With HSE06, we obtain for TaIn$_{2}$O$_{4}$ (tantalum indium oxide) in Imma a density of states within about 0.4 eV of the Fermi level of 0.104 states/eV per atom.
With MACE-MPA-0 (machine-learned potential), we obtain for the Ta-Pt compound Ta$_{7}$Pt$_{6}$ in R$\bar{3}$m a volume of 16.8 Å³ per atom.
With PET-OMat-S (machine-learned potential), we obtain for AgSbSn in R-3m (remark: doubtful: it relaxed to a cell whose proportions differ from the given one's by over 8%) a bulk modulus of 54 GPa.
With HISS, we obtain for rhombohedral BiFeO$_{3}$ ((11$\bar{2}$0)-plane biaxial strain: -1%) a mean electron mass of 1.49 electron masses.
Calculations on AsNb$_{9}$O$_{25}$ in P4/n (-1.5% uniaxial deformation along [110]) with HSE06 yield a calculated smallest direct gap of 3.903 eV, a hole mass (harmonic mean over directions) of 3.742 m_e, an energy relative to the unstrained cell of 2.169 meV/atom and a uniaxial stress, positive in tension of -3.451 GPa.
When unstrained InP (zincblende, F-43m) is measured, the electron mass is 0.077 m_e (300 K). Calculations on zinc-blende InP in F-43m (+4.5% shear strain between [001] and [110]) with TASK yield a mean electron mass of 0.11 electron masses.
Calculations on MgHgS$_{2}$ (magnesium mercury sulfide) in Cm ((001)-plane biaxial strain: -1%) with r2SCAN yield an energy relative to the unstrained cell of 1.010 meV/atom and a mean in-plane stress, positive in tension of -0.648 GPa.
With PET-MAD-S 1.6 (machine-learned potential), we obtain for Ag4Au5Zn in P2/m (-0.5% uniaxial strain along [100]) an energy relative to the unstrained cell of 0.080 meV/atom and a uniaxial stress, positive in tension of -0.294 GPa.
Experiment gives unstrained MnPd3 (tetragonal, I4/mmm) an ordered moment of 4.1 μB (for Mn, 77 K). Calculations on ZrAl3-type MnPd$_{3}$ ((001)-plane biaxial strain: -4.5%) with PBEsol yield a density of states within about 0.2 eV of the Fermi level of 0.878 states/eV per atom, a spin polarisation near the Fermi level of -4.89 %, a largest spin moment on one atom of 3.805 μB, an energy relative to the unstrained cell of 40.93 meV/atom and a mean in-plane stress, positive in tension of -11.49 GPa.
Calculations on UIr2Ge2 in I4/mmm with optB86b-vdW (remark: not the ground state) yield a net moment of 0.42 μB per atom.
With PBEsol, we obtain for the Ru-Co-Ni-Al compound RuCoNi$_{2}$Al$_{6}$ in P3m1 an energy of formation of -0.52 eV per atom.
With r2SCAN, we obtain for CoNi$_{6}$Sb (cobalt nickel antimonide) in P4/mmm a density of states within about 0.2 eV of the Fermi level of 0.922 states/eV per atom, a spin polarisation near the Fermi level of -65.25 % and a largest spin moment on one atom of 2.082 μB.